Calculated properties

1. monoclinic PdPtGeSi in Pm, -1.2% uniaxial strain along [001]: PBE density of states within about 0.4 eV of the Fermi level 0.273 states/eV per atom, energy relative to the unstrained cell 1.104 meV/atom, uniaxial stress, positive in tension -1.882 GPa
2. monoclinic ordered Ge0.75Si1.25C in Pm, +2.4% biaxial strain in the (100) plane, other dimensions held: PBE density of states within about 0.4 eV of the Fermi level 0.180 states/eV per atom, mean in-plane stress, positive in tension 5.437 GPa
3. MgBi2O5 in Cmcm: PW91 density of states within about 0.4 eV of the Fermi level 0.306 states/eV per atom
4. monoclinic Sn4S5SeTe2 in Cm: PBE (remark: doubtful: the average over energy may be far from the value at the Fermi level itself, and can even change the other way) density of states within about 0.4 eV of the Fermi level 0.182 states/eV per atom